wurtzite AlN, Si–vacancy complex (SiAl–VN), charge -1, Cs symmetry by r2SCAN meta-GGA => mean distance from Si to 3 N neighbours (for the defect's Si) 1.851 Å, net spin moment 1 μB